First-principles data

amorphous InGaZnO4 (a-InGaZnO4), O atom (bonded to 2 In, 1 Ga and 1 Zn; 3.10 Å from the defect) at an O vacancy holding one H (charge +1; as H on metal; the missing O was bonded to 2 In and 1 Ga; nearest metals Ga at 1.9 Å, In at 2.1 Å, In at 2.7 Å, In at 3.5 Å and In at 3.6 Å) by HSE06 on r2SCAN geometries (remark: such values missed their lab check; a learned potential made the glass) -> ¹⁷O quadrupole coupling C_Q (eQV_zz/h) 2.26 MHz
amorphous InGaZnO_x (In/Ga/Zn molar ratio 4/2/3), O atom (bonded to 3 In and 1 Zn at 2.08 to 2.37 Å), defect-free, quenched sample 2 by HSE06 on r2SCAN geometries (remark: such values missed their lab check; a learned potential made the glass) -> ¹⁷O quadrupole coupling C_Q (eQV_zz/h) 3.60 MHz
amorphous InGaO_x (In/Ga = 2/1), O atom (bonded to 2 In and 1 Ga; 3.04 Å from the defect) at an O vacancy (charge 0; the missing O was bonded to 2 In and 1 Ga; nearest metals In at 1.7 Å, In at 1.7 Å, Ga at 2.6 Å, Ga at 3.1 Å and Ga at 3.3 Å) by LAK on r2SCAN geometries (remark: such values missed their lab check; a learned potential made the glass; it may ionize in a larger cell) -> ¹⁷O quadrupole coupling C_Q (eQV_zz/h) 4.10 MHz
amorphous InGaZnO_x (In/Ga/Zn molar ratio 3/1/2), O atom (bonded to 1 In, 1 Ga and 2 Zn at 1.90 to 2.17 Å), defect-free, quenched sample 2 by r2SCAN with semicore states (remark: such values missed their lab check; a learned potential made the glass) -> ¹⁷O quadrupole coupling C_Q (eQV_zz/h) -3.04 MHz
amorphous InGaZnO_x (In/Ga/Zn molar ratio 1/3/6), O atom (bonded to 4 Zn; 3.40 Å from the defect) at an O vacancy (charge +2; the missing O was bonded to 1 Ga and 2 Zn; nearest metals Zn at 1.9 Å, Ga at 2.4 Å, Zn at 2.5 Å, Ga at 2.8 Å and Zn at 3.6 Å) by LAK on r2SCAN geometries (remark: such values missed their lab check; a learned potential made the glass) -> ¹⁷O quadrupole coupling C_Q (eQV_zz/h) -2.54 MHz
amorphous InGaZnO_x (In/Ga/Zn molar ratio 1/4/1), O atom (bonded to 1 In, 1 Ga and 1 Zn; 3.44 Å from the defect) at an O vacancy holding one H (charge -1; as H on metal; the missing O was bonded to 1 In and 2 Ga; nearest metals Ga at 1.5 Å, In at 1.6 Å, Ga at 2.3 Å, Ga at 3.3 Å and Zn at 3.6 Å) by r²SCAN (remark: such values missed their lab check; a learned potential made the glass; metals trap two of the electrons, and in HSE06 such forms are almost never as stable as charge +1) -> ¹⁷O quadrupole coupling C_Q (eQV_zz/h) 3.96 MHz, EFG asymmetry parameter η 0.53
amorphous InGaZnO_x (In/Ga/Zn molar ratio 2/2/1), O atom (bonded to 2 In and 1 Ga; 2.34 Å from the defect) at interstitial H (charge +1; as a hydroxyl; nearest metals In at 2.6 Å, In at 2.8 Å, In at 2.9 Å, In at 3.0 Å and Ga at 3.1 Å) by r²SCAN (remark: such values missed their lab check; a learned potential made the glass) -> ¹⁷O quadrupole coupling C_Q (eQV_zz/h) 5.99 MHz, EFG asymmetry parameter η 0.30
amorphous InGaZnO_x (In/Ga/Zn molar ratio 1/3/2), O atom (bonded to 1 In and 3 Ga; to 3 Ga without the defect; 2.40 Å from the defect) at an O vacancy holding two H (charge +2; as one H on metal and a hydroxyl; the missing O was bonded to 2 In and 1 Ga; nearest metals Ga at 1.9 Å, In at 2.1 Å, In at 2.2 Å, Ga at 3.2 Å and Ga at 3.2 Å) by LAK on r2SCAN geometries (remark: such values missed their lab check; a learned potential made the glass) -> ¹⁷O quadrupole coupling C_Q (eQV_zz/h) 3.43 MHz